Simulation summary

A surface Ir atom (bonded to 9 Ir, and to In of the adsorbate; level with the adsorbate-free surface's top heavy atom) beside intact adsorbed InCl3 on bare Ir(111) (coverage 0.98 per nm²) was studied in r2SCAN ΔSCF on r2SCAN+rVV10 geometries (remark: its lab check passed, but had no case like this; at best metastable, as a reacted form is lower), where its EB(Ir 4f7/2) (EF = 0, calibrated to one experimental line) equals 60.44 eV, its Ir 4f7/2 core-level shift with respect to the substrate line equals -0.36 eV, its Ir 4f7/2 core-level shift excluding final-state screening, relative to the same line of the substrate equals -0.49 eV and its Ir 4f7/2 final-state shift vs. the substrate line equals 0.13 eV.